Simulation summary

Hf4Se3STe4, two-dimensional structure by rSCAN (remark: doubtful: it includes the strain energy of another functional's geometry) → energy of mixing from HfSeTe and HfSTe as such sheets -1.280 meV/atom